r2SCAN gives AgMnSnSe4 (space group Imma) a density of states within about 0.4 eV of the Fermi level of 0.301 states/eV per atom, a spin polarisation near the Fermi level of 68.31 % and a largest spin moment on one atom of 4.078 μB.
vdW-DF-cx gives Ta8Nb3 (space group C2/m) (biaxially strained by -3% in the (001) plane) a density of states within about 0.4 eV of the Fermi level of 1.328 states/eV per atom.
LDA gives V2MoO8 (space group C2/m) (at p = 2 GPa) a density of states within about 0.4 eV of the Fermi level of 0.172 states/eV per atom.
PBEsol gives TaMoCo8Al2 (space group P3m1) a density of states within about 0.4 eV of the Fermi level of 1.301 states/eV per atom, a spin polarisation near the Fermi level of -7.49 %, a shear modulus (Hill average) of 94.83 GPa, a Young's modulus (Hill average) of 251.6 GPa, an elastic constant C11 of 409.0 GPa and an elastic constant C12 of 171.3 GPa.